{"compound": "HfPtSe4", "space_group": "No. 10", "method": "HSEsol", "calculated energy band gap [eV]": 0.48}
{"compound": "Ni3Ga2Sb2", "space_group": "No. 12", "system": "(001) slab, 15.4-Å-thick slab", "method": "PBE", "calculated energy band gap [eV]": 0.00}